Calculations on NiAu2CuSn2 (space group Immm) with DFT-HSE06 (remark: doubtful: it includes the strain energy of another functional's geometry) yield a ΔHf of -0.10 eV atom⁻¹.

Calculations on tetragonal TiNb2TaC4 (space group P4/mmm) with DFT-r2SCAN yield a ΔHf of -0.83 eV atom⁻¹.

With DFT (LDA), we obtain for TaNb2Al (space group P4/mmm) (remark: doubtful: it includes the strain energy of another functional's geometry) a ΔHf of -0.14 eV atom⁻¹.

With r2SCAN+D3(BJ), we obtain for monoclinic Y2OBr2 (space group C2/m) a ΔHf of -2.63 eV atom⁻¹.

With HSE06+D3(BJ), we obtain for monoclinic In6TeS2Se3 (space group Cm) (remark: doubtful: it includes the strain energy of another functional's geometry) a ΔHf of -0.58 eV atom⁻¹.

With r2SCAN+SOC, we obtain for BaPdAg2In4 (space group R-3m) (remark: doubtful: it includes the strain energy of another functional's geometry) a ΔHf of -0.36 eV atom⁻¹.

With PET-OMAD-S (machine-learned potential), we obtain for triclinic SrAsP2 (space group P-1) a ΔHf of -0.64 eV atom⁻¹.

Calculations on Sc3Au2Cu (space group P-3m1) with DFT-PBEsol yield a ΔHf of -0.64 eV atom⁻¹.

With DFT (LDA), we obtain for monoclinic Sc3NO3 (space group P21/m) (remark: doubtful: it includes the strain energy of another functional's geometry) a ΔHf of -3.42 eV atom⁻¹.

With DFT-HSE06, we obtain for PdCuAl2 (space group Fm-3m) (remark: doubtful: it includes the strain energy of another functional's geometry) a ΔHf of -0.65 eV atom⁻¹.

With DFT-HSE06, we obtain for MgCu2TiS4 (space group I-4) a ΔHf of -1.03 eV atom⁻¹.

Calculations on tetragonal LaYAgZn (space group P4mm) with DFT-PBEsol yield a ΔHf of -0.30 eV atom⁻¹.

Calculations on monoclinic LiCd2GaSeS3 (space group Cm) with MACE-MPA-0 (machine-learned potential) yield a ΔHf of -0.82 eV atom⁻¹.

With optPBE-vdW, we obtain for triclinic CoRh3As4P4 (space group P1) (remark: doubtful: it includes the strain energy of another functional's geometry) a ΔHf of -0.48 eV atom⁻¹.

Calculations on tetragonal TaCoAl2 (space group P4/mmm) with OFR2 (remark: doubtful: it includes the strain energy of another functional's geometry) yield a ΔHf of -0.44 eV atom⁻¹.

With DFT-r2SCAN, we obtain for monoclinic CaAlGeO4F (space group C2/c) a ΔHf of -2.97 eV atom⁻¹.

With PET-OMat-S (machine-learned potential), we obtain for monoclinic SnWMoSe3S3 (space group Cm) (remark: doubtful: it includes the strain energy of another functional's geometry) a ΔHf of -0.38 eV atom⁻¹.

Calculations on ScZrPtPd (space group F-43m) with PET-OMAD-S (machine-learned potential) yield a ΔHf of -0.93 eV atom⁻¹.

With SevenNet-l3i5 (machine-learned potential), we obtain for orthorhombic Sr3PbCu2O4F4 (space group Amm2) a ΔHf of -2.37 eV atom⁻¹.

With r2SCAN+rVV10, we obtain for HfPtGe (space group Pnma) a ΔHf of -0.98 eV atom⁻¹.

Calculations on orthorhombic Sr2Ni4MgZn5 (space group Cmmm) with DFT-r2SCAN yield a ΔHf of -0.19 eV atom⁻¹.

Calculations on tetragonal Cs2CaCl4 (space group I4/mmm) with DFT-r2SCAN yield a ΔHf of -2.51 eV atom⁻¹.

Calculations on orthorhombic Mn6FeCo5 (space group Immm) with vdW-DF-C09 (remark: doubtful: it includes the strain energy of another functional's geometry) yield a ΔHf of 0.05 eV atom⁻¹.

Calculations on monoclinic Pd8Cd7AuBi2 (space group C2) with DFT-PBEsol yield a ΔHf of -0.25 eV atom⁻¹.